an extra Zn atom in amorphous Zn2SiO4, charge +2, mean over cells / r2SCAN+rVV10 on r2SCAN geometries (remark: not checked against measurements; a learned potential made the glass) / overall barrier to travel 10 Å from the most stable position 1.91 eV
Cd_i in amorphous Si3N4, q = 0, mean over supercells / HSE06 on r2SCAN geometries (remark: not checked against measurements; a learned potential made the glass; the guest binds to a flaw of the glass in some cells; a lower path may be missing) / overall barrier to travel 10 Å from the most stable position 4.98 eV
Ir_i in amorphous Ta2O5, q = +3, mean over supercells / PBEsol on r2SCAN geometries (remark: not checked against measurements; a learned potential made the glass; may be too low, as a lower state was found) / overall barrier to travel 10 Å from the most stable position 2.63 eV
Ti_i in amorphous Al3O3N, q = +3, mean over supercells / DD-PBE0 on r2SCAN geometries (remark: not checked against measurements; a learned potential made the glass; a lower path may be missing; the glass settles at the lowest site, which raises the barrier) / overall barrier to travel 10 Å from the most stable position 3.36 eV
La_i in amorphous Al3O3N, q = +3, mean over supercells / HSE06 on r2SCAN geometries (remark: not checked against measurements; a learned potential made the glass) / overall barrier to travel 10 Å from the most stable position 4.60 eV
an extra Ag atom in amorphous Al3O3N, charge 0, mean over cells / r2SCAN+rVV10 on r2SCAN geometries (remark: not checked against measurements; a learned potential made the glass) / overall barrier to travel 10 Å from the most stable position 2.32 eV
Ag_i in amorphous Zr2Al2O7, q = 0, mean over supercells / r2SCAN+rVV10 on r2SCAN geometries (remark: not checked against measurements; a learned potential made the glass; charge or spin leaves the guest in some cells) / overall barrier to travel 10 Å from the most stable position 2.46 eV
Co_i in amorphous AlN, q = 0, mean over supercells / DD-PBE0 on r2SCAN geometries (remark: not checked against measurements; a learned potential made the glass; a lower path may be missing) / overall barrier to travel 10 Å from the most stable position 2.60 eV